Calculated properties

Within r²SCAN+D3(BJ)-ATM, the (010) surface of Rb2PdO2 (space group Immm) (9.2 Å film) is found to have a γ_surf of 1.1 J/m2.
Within vdW-DF3-opt1, monoclinic As1 Ba1 F1(0 1 0) (space group C2/m) (t_film = 8.9 Å) is found to have an electron affinity of 2.4 eV.
Within r²SCAN, an In-for-W substitution in alpha-tungsten trioxide (space group P4/ncc) (1 in every 8 substituted) (remark: doubtful) is found to have a total spin magnetic moment of the cell of 3 μ_B and a largest single-site spin moment (m_max) of 1.233 μ_B.
Within GGA-PBEsol, an As-for-S substitution in orthorhombic potassium hydrosulfide (KHS) (space group Cmcm) (1 in every 8 substituted) is found to have a substitutional energy of 2.8 eV.
Within BEEF-vdW, monoclinic ordered In0.8Ga0.2P0.8Sb0.2 (space group Cm) is found to have a calculated HOMO-LUMO energy gap ΔEHL of 0.000 eV.
Within r²SCAN, monoclinic ordered CaAl0.75Ga0.25AsO (space group Cm) is found to have a reciprocal of the direction-averaged inverse hole effective mass of 0.305 mₑ and an enthalpy of mixing ΔH_mix from the P63mc end members CaAlAsO and CaGaAsO of 0.838 meV atom⁻¹.
Within EAM (force field), tetragonal Ag1 Ni1 Pt4 (space group P4/mmm) is found to have a C44 of 66.01 GPa, a ν_VRH of 0.373, a longitudinal acoustic velocity (polycrystalline average) of 3.843 km s⁻¹, an aggregate shear-wave velocity VS of 1.728 km s⁻¹ and a ΘD (elastic) of 238.5 K.
Within GGA-PBEsol, rhombohedral Al1 Pd1 Y4 Zn2(10-10) (space group R-3m) (t_film = 7.2 Å) is found to have a density of states within about 0.2 eV of the Fermi energy of 0.914 states/eV per atom.
V substituting for Ta in a sheet of TaW2S4Se2 (1 in 5) was studied in HSE, where its spin polarization ratio near the Fermi energy equals -4.02 % and its largest single-site spin moment (m_max) equals 1.169 μ_B.
tetragonal Ba1 In1 Sn1 Zn2(1 0 0) (space group P4/nmm) (t_film = 4.6 Å) was studied in HSE, where its density of states within about 0.2 eV of the Fermi energy equals 0.487 states/eV per atom.
tetragonal Au1 Rb1 S2 (space group P4/mbm) was studied in HSE12s, where its conduction-band effective mass equals 0.63 mₑ.
cubic Co1 Ga1 Ge1 Ru1(1 1 0) (space group F-43m) (t_film = 6.2 Å) was studied in SevenNet-0 (machine-learned potential), where its γ_surf equals 1.1 J/m2.
The (110) surface of Ca2Sn2AsP (space group P4mm) (5.9 Å film) was studied in GGA-PBEsol, where its γ_surf equals 0.5 J/m2.
tetragonal Mg2 Pt1(1 0 1) (space group I4/mcm) (t_film = 10.5 Å) was studied in GGA-PBEsol, where its γ_surf equals 1.3 J/m2.
Within vdW-DF3-opt2, SnS2 (space group P42/nmc) is found to have a volume of 26 Å^3/atom.
Within rVV10, a neutral Te vacancy (site 3 of 7) in Ge2Sb4STe7 (space group Cm) (42-atom cell) is found to have a mean outward displacement of first-shell atoms from the defect site of -0.165 Å and a maximum change in position of a host atom of 0.650 Å.
orthorhombic Be1 S2 Te2 Zn3 (space group Cmm2) was studied in PET-MAD-S 1.6 (machine-learned potential), where its aggregate shear-wave velocity VS equals 2.587 km s⁻¹ and its ΘD (elastic) equals 304.4 K.
Within HSE, tetragonal Fe4 Ge2 Hf1(1 0 0) (space group P42/mnm) (t_film = 6.9 Å) is found to have a density of states within about 0.2 eV of the Fermi energy of 0.329 states/eV per atom, a spin polarization ratio near the Fermi energy of -44.27 % and a largest single-site spin moment (m_max) of 3.090 μ_B.
Within GGA-PBEsol, orthorhombic As2 S2 Ti7 (space group Imm2) is found to have a density of states within about 0.4 eV of the Fermi energy of 0.646 states/eV per atom.
triclinic ordered Al0.5Ga0.5BiV2O8 (space group P1) was studied in GGA-PBEsol, where its formation energy from the elements equals -2.2 eV/atom.
Within vdW-DF, monoclinic Ni4 Pt5(1 0 0) (space group C2/m) (t_film = 8.0 Å) is found to have a density of states within about 0.2 eV of the Fermi energy of 1.573 states/eV per atom, a spin polarization ratio near the Fermi energy of -57.67 % and a largest single-site spin moment (m_max) of 0.896 μ_B.
orthorhombic Co1 Cr1 Mg1 S4 (space group Imma) was studied in HSE, where its calculated largest energy gap near the Fermi level equals 1.798 eV, its calculated HOMO-LUMO energy gap ΔEHL equals 1.798 eV and its largest single-site spin moment (m_max) equals 3.024 μ_B.
Cu2ZnSnS4 (space group I-4) was studied in BEEF-vdW, where its calculated HOMO-LUMO energy gap ΔEHL equals 0.145 eV.
orthorhombic osmium tetrachloride (OsCl4) (space group Cmmm) was studied in GGA-PBEsol, where its largest single-site spin moment (m_max) equals 1.302 μ_B.
Within r²SCAN, a neutral Br vacancy in tetragonal Br1 Cl1 Cs2 F2 (space group I4mm) (simulation box of 30 atoms) is found to have a total spin magnetic moment of the cell of 1 μ_B and a largest single-site spin moment (m_max) of 0.534 μ_B.
Within GGA-PBEsol, the (100) surface of CoAu3Cu2Sn6 (space group C2/m) (13.0 Å film) is found to have a density of states within about 0.2 eV of the Fermi energy of 0.518 states/eV per atom.
Within HSE, a neutral Ga-on-B antisite (site 1 of 3) in GaBP2 (space group Pm) (24-atom cell, from the pure elements) (remark: doubtful: it includes the strain energy of another functional's geometry) is found to have a formation enthalpy of -0.7 eV.
Within HSE, an In-for-Zn substitution in hexagonal ordered Mg2.5Zn0.5Ga (space group P63/mmc) (1 in every 6 substituted) is found to have a substitutional energy of 0.3 eV.
monoclinic Al1 Mg3 Zn1(1 1 0) (space group C2/m) (t_film = 12.5 Å) was studied in GGA-PBEsol, where its γ_surf equals 0.8 J/m2.
A Br-for-O substitution (site 3 of 9) in triclinic Cu3 Mo2 O9 (space group P-1) (1 in every 18 substituted) was studied in HSE, where its calculated largest energy gap near the Fermi level equals 2.234 eV, its calculated HOMO-LUMO energy gap ΔEHL equals 0.410 eV, its total spin magnetic moment of the cell equals 5 μ_B and its largest single-site spin moment (m_max) equals 0.758 μ_B.
A vanadium-for-Ti substitution (next to 3 Al, 12 Mn and 1 Ti) in trigonal Al1 Mn8 Ti3 (space group P3m1) (1 in every 9 substituted) was studied in PET-OMAD-S (machine-learned potential), where its substitutional energy equals 0.5 eV.
orthorhombic K1 Li2 Sb1 (space group Pmmn) was studied in DFT-LDA, where its bulk elastic modulus equals 19 GPa.